First-principles data

LC-ωPBE gives the Vac_{Tl}⁰ defect (site 1 of 2) in Tl₂ScKI₆ (R3, #146) (30 atoms/cell) (remark: doubtful) a calculated largest E_g near the Fermi energy of 4.328 eV. LDA gives a (010) slab of RuV₂ (Cmcm, #63) (12.6 Å thick) an electron work function of 4.86 eV. DD-RSH-CAM gives Sc₂Sr₂BaO₆ (I4/mmm, #139) a calculated largest E_g near the Fermi energy of 4.769 eV and a calculated E_LUMO − E_HOMO of 4.769 eV. PBEsol+DMFT predicts that CrLiBr₄ (P2/m, #10) has a long-time d-shell moment in the paramagnet (maximum over sites) of 3.166 μB and a largest instantaneous d-shell magnetic moment of 3.337 μB. r²SCAN gives the Ge_{In} defect in Al₃InB₂P₆ (P1, #1) (1 out of 4) a substitution energy of 0.75 eV. HSE06 gives a neutral Hf vacancy in HfTiRh6 (P4/mmm) (32-atom cell, from the pure elements) (remark: doubtful: it includes the strain energy of another functional's geometry) a defect formation energy of 6.30 eV. PBEsol predicts that Ni₂PdCo (P-6m2, #187) has a density of states within about 0.4 eV of the Fermi energy of 1.226 states/eV per atom, a spin polarization near the Fermi level of -65.38 % and a largest atomic spin magnetic moment of 1.819 μB. rVV10 predicts that Bi₂MgF₁₂ (P-1, #2) (remark: without LO-TO splitting) has a highest-frequency Γ mode without LO–TO splitting of 549 cm-1.